Simulation summary

1. V_O–H complex near the o-Hf0.5Zr0.5O2(100)/a-SiO2 interface, 5.7 Å into the amorphous SiO2 from interface 1: r²SCAN (remark: one site in one model; includes a wider rearrangement of the stack; the passivant doesn't stay bonded at the defect; not checked against measurements) binding energy (positive if bound) relative to interstitial H 2.8 Å into the amorphous SiO2 (Fermi level at the VBM of orthorhombic Hf0.5Zr0.5O2) -1.14 eV